First-principles data

With hybrid DFT (HSE06), we obtain for HfTiZr4Si4 (P4/m) (+1% biaxial strain in the (001) plane) a density of states within about 0.2 eV of the Fermi level of 0.615 states/eV per atom, an energy relative to the unstrained cell of 3.159 meV/atom and a mean in-plane stress, positive in tension of 2.815 GPa.
Calculations on CoPdNi2Si4 (Pm) (+1.5% biaxial strain in the (001) plane) with hybrid DFT (HSE06) yield a density of states within about 0.2 eV of the Fermi level of 0.160 states/eV per atom.
With DFT (r2SCAN), we obtain for ScPtCuSn (F-43m) a density of states within about 0.2 eV of the Fermi level of 0.325 states/eV per atom and a mean Fermi velocity of 5.448 10⁵ m/s.
Calculations on CrTl (Fd-3m) with DFT (LDA) yield a density of states within about 0.2 eV of the Fermi level of 0.672 states/eV per atom, a mean Fermi velocity of 5.616 10⁵ m/s and a largest spin moment on one atom of 3.535 μB.